With PBE, we obtain for InYTe3 (Cc) a mean distance between the yttrium site and the 5 closest atoms of 3.116 Å.